DFT results

- monoclinic zirconia (#14), aluminum-scandium pair (AlZr–ScZr), charge -1, spin 1/2, about C1 symmetry, nucleus: Zr with 7 O at 2.05 to 2.31 Å, 2.31 Å from the atom with the most spin: r2SCAN on HSE06 geometries (remark: this charge is never the stable one; the isotropic part is numerically unsure by about 3 MHz; the isotropic part lacks core polarization; in a test radical the isotropic part was over 25% off the all-electron value) a_iso(⁹¹Zr) 9.27 MHz
- HfZrO4 (HZO) (#7), lanthanum-tungsten pair (LaHf–WHf), polar orthorhombic phase, Hf and Zr in alternate (001) planes, charge -2, spin 3/2, about C1 symmetry, nucleus: Zr with 7 O at 2.08 to 2.22 Å, 3.43 Å from the atom with the most spin: r2SCAN on HSE06 geometries (remark: hardly checked against measurements for such a metal; the isotropic part is numerically unsure by about 3 MHz; the isotropic part lacks core polarization; in a test radical the isotropic part was over 25% off the all-electron value) a_iso(⁹¹Zr) -6.12 MHz